PET-MAD-S 1.6 (machine-learned potential) gives TiNb5N6 in R32 an elastic constant C44 of 180.6 GPa, a Poisson's ratio (Hill average) of 0.184, a longitudinal speed of sound in a polycrystal of 7.886 km/s, a transverse speed of sound in a polycrystal of 4.905 km/s and an elastic Debye temperature of 735.2 K.
MACE-MPA-0 (machine-learned potential) gives Ta₂LaKO₆ in P4/mmm an elastic constant C44 of 43.37 GPa.
MACE-MPA-0 (machine-learned potential) gives WMo7N8 in P-6m2 an elastic constant C44 of 194.9 GPa.
GFN1-xTB (tight binding) predicts that AlGa₂In₂P₅ in R3m has an elastic constant C44 of 28.68 GPa, a Poisson's ratio (Hill average) of 0.300, a Vickers hardness (empirical estimate) of 4.894 GPa, a longitudinal speed of sound in a polycrystal of 5.401 km/s, a transverse speed of sound in a polycrystal of 2.886 km/s and an elastic Debye temperature of 335.0 K.
PBE gives ZrHfO₄ in P-4m2 (remark: doubtful) an elastic constant C44 of -2.76 GPa.
PET-OMat-S (machine-learned potential) gives Y2SbBi in R-3m an elastic constant C44 of 42.58 GPa, a Poisson's ratio (Hill average) of 0.271, a longitudinal speed of sound in a polycrystal of 3.639 km/s, a transverse speed of sound in a polycrystal of 2.039 km/s and an elastic Debye temperature of 215.5 K.
PET-MAD-S 1.6 (machine-learned potential) gives NbTiHfN₃ in P3m1 an elastic constant C44 of 174.5 GPa, a Poisson's ratio (Hill average) of 0.266, a longitudinal speed of sound in a polycrystal of 6.522 km/s, a transverse speed of sound in a polycrystal of 3.681 km/s and an elastic Debye temperature of 553.2 K.
PET-OMAD-S (machine-learned potential) predicts that Pb9Si in R3m has an elastic constant C44 of 8.85 GPa.